orthorhombic Sn₂RuZr₄Hf₂ in Amm2 by GGA-PBEsol -> min. optical phonon freq. at Γ (imag. as negative) 70.77 cm⁻¹
tetragonal Al₂CaPo₄ in I422 by PET-MAD-S 1.6 (machine-learned potential) -> min. optical phonon freq. at Γ (imag. as negative) 38.12 cm⁻¹
rhombohedral ordered Hg₀.₂₅Cd₀.₇₅Se₀.₅Te₀.₅ in R3m by Stillinger-Weber (force field) -> min. optical phonon freq. at Γ (imag. as negative) 34.50 cm⁻¹
TiMnCoSn in F-43m by BEEF-vdW -> min. optical phonon freq. at Γ (imag. as negative) 219.8 cm⁻¹
Ta7W in R-3m by EAM (force field) -> min. optical phonon freq. at Γ (imag. as negative) 82.65 cm⁻¹
cubic Zn₁₂Fe in Im3̄ by GGA-PBEsol -> min. optical phonon freq. at Γ (imag. as negative) 71.37 cm⁻¹
hexagonal AlRhZr in P6̄2m by GGA-PBEsol -> min. optical phonon freq. at Γ (imag. as negative) 106.0 cm⁻¹
Ga5Te6 in C2/m by GGA-PBEsol -> min. optical phonon freq. at Γ (imag. as negative) 44.83 cm⁻¹
tetragonal Fe₃MnHf₄ in P4/mmm by PET-OMat-S (machine-learned potential) -> min. optical phonon freq. at Γ (imag. as negative) 54.30 cm⁻¹
rhombohedral InNi₂AgAu in R3m by MACE-MPA-0 (machine-learned potential) -> min. optical phonon freq. at Γ (imag. as negative) 49.18 cm⁻¹
CuAu-ordered In₀.₅Ga₀.₅P, -1.2% biaxial strain in the (001) plane by GGA-PBEsol -> min. optical phonon freq. at Γ (imag. as negative) 76.35 cm⁻¹
trigonal Bi₂MnO₆ in P3̄1m by GGA-PBEsol (remark: not the ground state) -> min. optical phonon freq. at Γ (imag. as negative) -43.07 cm⁻¹